We ran r2SCAN on Cd substituting for Al in Al2B5N7 (space group Cm) (1 in 6) and found that its net spin moment of the cell is 1 μB and its largest spin moment on one atom is 0.164 μB.

When Fe incorporated on the Pd sublattice in Ag$_{2}$BaIn$_{4}$Pd (space group R-3m) (1 in 4) is calculated with r²SCAN+rVV10 (remark: doubtful), the net spin moment of the cell is 2.515 μB.

We ran r²SCAN+D3(BJ)-ATM on neutral interstitial Li in Engel's salt (KMgH$_{9}$C$_{2}$O$_{10}$) (46-atom cell) and found that its net spin moment of the cell is 1 μB and its largest spin moment on one atom is 0.270 μB.

When a neutral P vacancy defect (site 1 of 5) in Al$_{6}$As$_{3}$In$_{2}$P$_{5}$ (space group P3m1) (48-atom cell) is calculated with HSE06 (remark: doubtful), the net spin moment of the cell is 1 μB.